Formula, Space group, Case, Method, Result
Li4Pd3O8, No. 166, -, G0W0 with spin-orbit coupling, calculated band gap 1.87 eV
PaNi2BC2, No. 107, -, DFT-r2SCAN, volume 10.5 Å³/atom
Sr2SiS4, No. 40, -, DFT-r2SCAN, static permittivity 10.4
CsCuF4, No. 189, -, DFT-HSE06, energy of formation -2.04 eV/atom
CsAuCl3, No. 4, ISPIN = 1, r2SCAN+rVV10, energy of formation -1.25 eV/atom
Li4O(SO4), No. 5, -, r2SCANh, net moment 0.00 μB/atom
LaYOs4P4, No. 123, compare: mixture, BEEF-vdW, formation energy in BEEF-vdW -0.743 eV per atom; spread of the formation energy over BEEF-vdW's ensemble 0.105 eV per atom; spread of the energy above the mixture of its competing phases 84 meV per atom; share of the ensemble in which it lies below the mixture of its competing phases 25 %
FeTa2O6 (iron(II) tantalate), No. 136, -, r2SCAN+U, net moment 0.44 μB/atom